Calculated properties

Task: estimate the AFQMC result for SnGeN2 [Ima2].
Answer: E_coh per atom 4.273 eV/atom

Q: What does AFQMC give for antifluorite dimagnesium carbide?
A: The E_coh per atom is 3.403 eV/atom.

Q: What does AFQMC give for monoclinic KHCl2 [C2/m]?
A: The E_coh per atom is 2.853 eV/atom.

Task: estimate the AFQMC result for monoclinic Mg2SeBr2 [C2/m].
Answer: E_coh per atom 3.362 eV/atom